Simulation summary

crystal & symmetry & method & remark & energy of mixing from ZrSiSe and HfSiSe in the P4/nmm structure [meV/atom] \\
\hline
HfZr3Si4Se4 & I4mm & PBE & doubtful: it includes the strain energy of another functional's geometry & 0.064 \\